First-principles data

Task: estimate the RPBE result for the Σ41 (338)[1-10] symmetric tilt grain boundary in bcc Ta (remark: not checked against measurements; may depend on the cell's size).
Answer: W_sep 4.04 J/m2